Computed values

HSE12s predicts that TiTaWMo (space group Pm, #6) has a DOS within ~0.2 eV of E_F of 0.766 states/eV per atom and a Fermi-surface average of v_F of 4.505 10⁵ m/s.